Simulation summary

Calculations on rhombohedral PtIn₁₆Sn₁₅O₅₆ (R-3m, #166) with hybrid DFT (HSE06) yield a calculated energy band gap of 2.1 eV.
With r²SCAN+rVV10, we obtain for monoclinic arsenic telluride (Cm, #8) a magnetization M of 0.0 μB/atom.
Calculations on triclinic NaSn₆Ge₂₄MoTe₃₂ (P1, #1) with hybrid DFT (HSE06) yield a calculated smallest direct gap of 0.59 eV.
Calculations on orthorhombic Na₆O₂Te (Pbam, #55) with hybrid DFT (HSE06) yield a calculated smallest direct gap of 2.06 eV, a calculated fundamental gap including spin–orbit effects of 1.97 eV, a density of 2.66 g/cm³ and an energy relative to competing phases of 28 meV atom⁻¹.
With DFT (r2SCAN), we obtain for Hf5Pt2Cu3In3Sn2 (Cm) a magnetization M of 0.0 μB/atom.
With DFT (r2SCAN), we obtain for tetragonal Ta₁₉Nb₄Pb₂ (P4/mmm, #123) an energy relative to competing phases of 35 meV atom⁻¹ and a density of states at the Fermi energy of 1.18 per eV per atom.
Calculations on the (10-10) surface of Y3Ru4Al12 (P63/mmc) with RPBE yield an E_ads(N) from RPBE of -1.06 eV.
Calculations on tetragonal Mg₂AsCl (I-42d, #122) with HSE06+D3 yield a magnetization M of 0.0 μB/atom.